Computed values

## free sheet of graphene, one impact of a neutral 25 eV Ar atom, incident along the normal, on a line that passes 1.10 Å from C at the top and 1.11 Å from C at the top, slab at 0 K, depths below the host's highest atom, negative above it
r²SCAN molecular dynamics results
remark: one trajectory, not a mean
instantaneous separation r between the projectile and its nearest neighbour at 72.3 fs: 3.37 Å
instantaneous separation r between the projectile and its nearest neighbour at 95.7 fs: 3.80 Å

## gaseous Sc(OMe), name: methoxoscandium
r²SCAN-D4//ωB97X-D3(BJ) results
remark: not checked against measurements; not a one-electron transition, so may not be a spectrum's first strong band
ionisation energy (vertical): 5.88 eV